DFT results

According to r²SCAN+rVV10 with HSE06 band edges, Se on Cd's site in Cd3SeS2 in Fdd2 (site 16b at 0.01 0.08 0.5) has a (2+/+) defect level above the top of the valence band of 0.33 eV, a (2+/+) defect level below the bottom of the conduction band of 1.56 eV, a (+/0) defect level above the top of the valence band of 0.64 eV, a (+/0) defect level below the bottom of the conduction band of 1.25 eV, a (0/-) defect level above the top of the valence band of 1.75 eV and a (0/-) defect level below the bottom of the conduction band of 0.14 eV.